With DFT-HSE06, we obtain for Mn on Mg's site in MgO (Fm-3m) (charge +2, 3 unpaired electrons) a Mn–O distance to the 6 nearest O neighbors of 1.94 Å and a Mn–O stretching force constant for the 6 nearest O neighbors of 4.6 eV/Å².